{"formula": "rhombohedral Nb2CSi", "sg": "R-3m", "case": "pressurized to 10 GPa", "xc": "PBE", "relative volume change [%]": -4.708}
{"formula": "tetragonal CdPbS2", "sg": "I4/mcm", "case": "pressurized to 1.5 GPa", "xc": "r2SCAN", "relative volume change [%]": -2.417}